First-principles data

| Formula | System | Functional | Remark | Result |
|---|---|---|---|---|
| polar o-phase (Pca21) ZrO<sub>2</sub> (001) film with 2 layers of metal ions and vacuum on both sides | polar axis along c, clean surfaces, labeled by the as-cut polarization | r2SCAN+rVV10 | not checked against measurements; the film left that phase as it relaxed, and what it became depends on the search; the k-mesh can miss a band edge | ionization energy (IE) of the surface toward which the polarization points 7.47 eV; VBM depth below the vacuum level of the negative polar face 7.47 eV; EA (positive polar face) 3.06 eV; depth of the conduction band minimum below the vacuum level of the negative polar face 3.06 eV; theoretical VBM–CBM gap (counting any surface states) 4.41 eV |
| isolated slab with 6 metal-atom layers built from bulk antipolar Pbca HfO<sub>2</sub> in the (100) orientation | Miller indices referred to a 10.0 × 5.2 × 5.0 Å cell, 1 NH<sub>3</sub> adsorbed per 26 Å² surface cell on each side | r2SCAN+rVV10 | not checked against measurements; sensitive to the arrangement of H; the k-mesh can miss a band edge | mean ionization potential (IP) of the top and bottom surfaces 5.42 eV; electron affinity χ (two-surface average) 0.93 eV; theoretical VBM–CBM gap (counting any surface states) 4.50 eV |
| a free-standing (-111) film of 2 cation layers cut from monoclinic (P21/c) Hf0.5Zr0.5O2 | Hf and Zr in alternate planes, with 4 × (O replaced by 2 F) on each face per 44 Å² cell | HSE06 on r2SCAN+rVV10 geometries | not checked against measurements; it may have no barrier to the lower form; only metastable; the k-mesh can miss a band edge | surface ionization potential on the side where the vacuum level lies higher 11.07 eV; ionization energy (IE) on the side with the lower vacuum energy 10.50 eV; electron affinity (EA) at the higher-vacuum-level face 4.86 eV; electron affinity χ at the face with the lower vacuum level 4.28 eV; theoretical VBM–CBM gap (counting any surface states) 6.21 eV |